{"formula": "neutral Y atom interacting with a neutral Mo atom in vacuum", "case": "lowest state identified, atoms colliding head-on, vs. initial relative kinetic energy", "xc": "scalar-relativistic CCSD(T)", "remark": "not checked against measurements", "distance of closest approach at 3 eV [Å]": 1.750, "distance of closest approach at 10 eV [Å]": 1.584, "distance of closest approach at 30 eV [Å]": 1.389, "distance of closest approach at 100 eV [Å]": 1.141, "distance of closest approach at 300 eV [Å]": 0.908, "distance of closest approach at 1000 eV [Å]": 0.657}